## diamond cubic Si, pair made of substitutional nitrogen and substitutional selenium, charge +1, C3v symmetry, atom: the defect's N, with 3 Si as neighbours
DFT (r2SCAN) results
largest eigenvalue of the on-site force-constant matrix (all other atoms held fixed): 19.5 eV/Å²
on-site force constant along the intermediate principal axis (all other atoms fixed): 19.1 eV/Å²
minimum principal value of the onsite force-constant tensor Φii (all other atoms clamped): 6.38 eV/Å²

## m-HfO2, pair made of fluorine incorporated on the oxygen sublattice and interstitial nitrogen, charge 0, at a 3-fold site of O, C1 symmetry, atom: the defect's N, with 1 O and 3 Hf as neighbours
DFT (r2SCAN) results
largest eigenvalue of the on-site force-constant matrix (all other atoms held fixed): 31.2 eV/Å²
on-site force constant along the intermediate principal axis (all other atoms fixed): 19.1 eV/Å²
minimum principal value of the onsite force-constant tensor Φii (all other atoms clamped): 11.2 eV/Å²

## 4H-SiC (space group P63mc), Cl on C's site next to Mg on Si's site, 4H polytype, charge -1, C1 symmetry, atom: the defect's Mg, with 3 C and 1 Cl as neighbours
DFT (r2SCAN) results
largest eigenvalue of the on-site force-constant matrix (all other atoms held fixed): 18.1 eV/Å²
on-site force constant along the intermediate principal axis (all other atoms fixed): 17.2 eV/Å²
minimum principal value of the onsite force-constant tensor Φii (all other atoms clamped): 11.1 eV/Å²

## α-quartz SiO2, pair made of aluminum incorporated on the silicon sublattice and magnesium incorporated on the silicon sublattice, charge -1, C1 symmetry, atom: the defect's Al, with 4 O as neighbours
DFT (r2SCAN) results
largest eigenvalue of the on-site force-constant matrix (all other atoms held fixed): 42.8 eV/Å²
on-site force constant along the intermediate principal axis (all other atoms fixed): 29.4 eV/Å²
minimum principal value of the onsite force-constant tensor Φii (all other atoms clamped): 17.5 eV/Å²